DFT results

Crystal; Case; Theory; Remark; Lower bound on log10(r_uptake on Mo(110) / r_uptake on SiO₂) at 250 °C; Lower bound on log10(r_uptake on Mo(110) / r_uptake on SiO₂) at 400 °C; Lower bound on log10(r_uptake on Mo(110) / r_uptake on SiO₂) at 550 °C; Upper limit of log10(R_Mo(110)/R_SiO₂) for uptake at 250 °C; Upper limit of log10(R_Mo(110)/R_SiO₂) for uptake at 400 °C; Upper limit of log10(R_Mo(110)/R_SiO₂) for uptake at 550 °C
bare Mo(110) versus amorphous SiO2 with 4.1 OH per nm²; "initial uptake of MoO2Br2 after the inhibitor aniline (100 Pa; a full layer wherever it stays), precursor at 10 Pa"; transition-state theory on optB88-vdW//r²SCAN+rVV10 (no better than guessing on published processes); "r2SCAN+rVV10 missed its lab check on sticking probabilities; first steps on ideal surfaces, not a film's selectivity; one patch of a glass that a learned potential made; the limits are for a further step that takes 1 s or no time; the slab has a lower form; this approach missed its lab check on selectivity"; -7.6; -5.9; -4.8; -4.7; -3.7; -3.0